{"formula": "Sn5Co2Lu4", "sg": "C2/m", "xc": "r2SCAN", "density [g/cm³]": 9.650, "mean distance to the nearest neighbour [Å]": 2.711, "lattice constant a [Å]": 13.56, "lattice constant b [Å]": 4.308, "lattice constant c [Å]": 10.43, "β of the conventional cell [°]": 127.1}
{"formula": "IrAl3Mo12", "sg": "Fm-3", "xc": "r2SCAN", "density [g/cm³]": 9.688, "mean distance to the nearest neighbour [Å]": 2.538, "lattice constant a [Å]": 9.922, "mean distance from the Al site to its 12 nearest neighbours [Å]": 2.771}
{"formula": "NiBr3", "sg": "R-3c", "xc": "PBEsol", "density [g/cm³]": 5.583, "mean distance to the nearest neighbour [Å]": 2.419, "lattice constant a [Å]": 6.115, "lattice constant c [Å]": 16.44, "mean distance from the Br site to its 2 nearest neighbours [Å]": 2.419}
{"formula": "C2H8CdI2N4Te2", "sg": "P21/c", "xc": "HSE06+D3", "density [g/cm³]": 3.361, "mean distance to the nearest neighbour [Å]": 1.437, "lattice constant a [Å]": 10.83, "lattice constant b [Å]": 8.060, "lattice constant c [Å]": 16.08, "β of the conventional cell [°]": 92.83}
{"formula": "Ca4BiTe2Br", "sg": "Cccm", "xc": "HSE06", "density [g/cm³]": 4.506, "mean distance to the nearest neighbour [Å]": 3.146, "lattice constant a [Å]": 9.033, "lattice constant b [Å]": 12.69, "lattice constant c [Å]": 9.056}
{"formula": "NbTaAs2", "sg": "Cm", "xc": "r2SCAN", "density [g/cm³]": 9.919, "mean distance to the nearest neighbour [Å]": 2.616, "lattice constant a [Å]": 13.86, "lattice constant b [Å]": 3.454, "lattice constant c [Å]": 5.990, "β of the conventional cell [°]": 98.25}
{"formula": "Cu2BeGeS4", "sg": "Ama2", "xc": "HSE06", "density [g/cm³]": 4.012, "mean distance to the nearest neighbour [Å]": 2.178, "lattice constant a [Å]": 7.404, "lattice constant b [Å]": 7.404, "lattice constant c [Å]": 10.18}
{"formula": "Ni4Co3", "sg": "C2/m", "xc": "r2SCAN", "density [g/cm³]": 9.194, "mean distance to the nearest neighbour [Å]": 2.438, "lattice constant a [Å]": 7.878, "lattice constant b [Å]": 3.534, "lattice constant c [Å]": 5.368, "β of the conventional cell [°]": 95.92}
{"formula": "TaTi3Se8", "sg": "P-3m1", "xc": "r2SCAN+rVV10", "density [g/cm³]": 5.990, "mean distance to the nearest neighbour [Å]": 2.562, "lattice constant a [Å]": 3.528, "lattice constant c [Å]": 24.60, "mean distance from the Ti site to its 6 nearest neighbours [Å]": 2.549}
{"formula": "CdS", "sg": "P3m1", "xc": "r2SCAN", "density [g/cm³]": 4.724, "mean distance to the nearest neighbour [Å]": 2.545, "lattice constant a [Å]": 4.159, "lattice constant c [Å]": 47.47, "mean distance from the Cd site to its 4 nearest neighbours [Å]": 2.545, "expt.": "CdS (wurtzite, zincblende): density = 4.82 g/cm³ (300 K)"}
{"formula": "Al2CuPt", "sg": "Imm2", "xc": "PBEsol", "density [g/cm³]": 9.248, "mean distance to the nearest neighbour [Å]": 2.582, "lattice constant a [Å]": 2.874, "lattice constant b [Å]": 8.025, "lattice constant c [Å]": 4.868, "mean distance from the Pt site to its 12 nearest neighbours [Å]": 2.716}
{"formula": "body-centered cubic Sr", "xc": "PBEsol", "density [g/cm³]": 2.858, "mean distance to the nearest neighbour [Å]": 4.044, "lattice constant a [Å]": 4.669, "mean distance from the Sr site to its 8 nearest neighbours [Å]": 4.044, "expt.": "density = 2.52 g/cm³ (γ, bcc, high-temperature phase, actual measurement temperature unclear), a = 4.85 Å (γ (bcc), high-temperature phase)"}